Computed values

| compound | space group | functional | remark | result |
|---|---|---|---|---|
| MgBeS2 | I-42d | r2SCAN | - | effective mass of holes in the a–b plane 1.1 m0; m_h* (∥ c) 1.0 m0 |
| CsY(NH2)4 | C2/c | HSE06 | - | calculated minimum direct band gap 4.02 eV; calculated fundamental gap including spin–orbit effects 3.94 eV |
| Ba2CuS3 | Immm | r2SCAN+rVV10 | - | lightness (L*) 51; CIE 1976 a* coordinate -1; b* (CIELAB color) -1; metric chroma C*_ab 1 |
| rutile PdO2 | - | r2SCAN | - | on-site magnetic moment m_Pd 0.05 Bohr magnetons; on-site magnetic moment m_O 0.04 Bohr magnetons |
| HfF4 | P42/m | r2SCAN | - | C16 10.0 GPa |
| TlCoNpS3 | Cmcm | r2SCAN | - | nearest-neighbour bond length d(Co–S) 2.26 angstrom; nearest-neighbour bond length d(Np–S) 2.71 angstrom; nearest-neighbour bond length d(Tl–S) 3.22 angstrom |
| Zr3NiPdAuAl3 | P-6 | r2SCAN | metallic, and in good metals electrons carry most of the heat | K/G 2.51; longitudinal sound velocity 5.41 km s⁻¹; transverse sound velocity 2.76 km s⁻¹; mean sound velocity v_m 3.09 km s⁻¹; Debye temperature (Θ_D) 355 K; minimum phonon thermal conductivity 0.91 W m-1 K-1 |
| La3NSe3 | Pnma | r2SCAN+rVV10 shifted to the HSE06 gap | - | long-wavelength index of refraction 2.64; optical dielectric constant 6.97; refractive index n (λ = 589 nm) 2.89; zero-frequency electronic birefringence Δn(0) 0.017; Δn at 589 nm 0.051; energy at which direct absorption first reaches 1 per micrometre 2.43 eV |